rVV10 gives the (100) surface of monoclinic Ba2Cu2O3 (C2/m, #12) (12.9 Å thick) (remark: doubtful: it includes the strain energy of another functional's geometry) a surface formation energy of 0.66 J/m2.
PBEsol predicts that the (110) surface of tetragonal Ti2Ru3Al (P4/mmm, #123) (8.6 Å thick) has a workfunction of 4.64 eV.